At the r2SCAN level, Mo3AsTe3 (space group R-3) (no spin) shows a heat of formation of -0.19 eV/atom. At the r2SCAN+U level, VMoO₂ (space group No. 7) shows a heat of formation of -1.73 eV/atom. At the r2SCAN level, TiW₂ (space group No. 227) shows a heat of formation of 0.04 eV/atom. At the r2SCAN+rVV10 level, Ca₂YAgAsBr₅ (space group No. 156) shows a heat of formation of -1.84 eV/atom. At the r2SCAN+rVV10 level, Ta₂Ga₂C (space group No. 194) shows a heat of formation of -0.47 eV/atom. At the r2SCAN level, HeNi₂Si₄ (space group No. 166) (non-spin-polarized) shows a heat of formation of -0.06 eV/atom. According to r2SCAN, Sc₂ZrTl₂B₄ (space group No. 164) has a heat of formation of -0.66 eV/atom. According to r2SCAN+rVV10, Mg₅P₂ON₆ (space group No. 36) has a heat of formation of -1.41 eV/atom. According to r2SCAN, FeB-type thorium monosilicide has a heat of formation of -0.72 eV/atom. Experiment gives it a formation enthalpy of -126 kJ/mol (298 K). At the r2SCAN level, ScGe2 (space group Cmcm) shows a heat of formation of -0.58 eV/atom. According to r2SCAN+rVV10, SbF3 (space group Ama2) has a heat of formation of -2.51 eV/atom. Experimentally, it has a formation enthalpy of -216.6 kcal/mol (298 K). At the r2SCAN+rVV10 level, RbTl2BiSe3 (space group P213) shows a heat of formation of -0.66 eV/atom. At the r2SCAN level, LaY2S4 (space group Cmcm) shows a heat of formation of -2.45 eV/atom. According to r2SCAN, Ca₃Zn₃Al₁₀Te₂₀ (space group No. 1) has a heat of formation of -0.73 eV/atom. According to HSE06+D3, Bi₃Al₃W₂S₁₃ (space group No. 149) has a heat of formation of -0.73 eV/atom. According to r2SCAN, SrCu (space group No. 194) has a heat of formation of -0.08 eV/atom.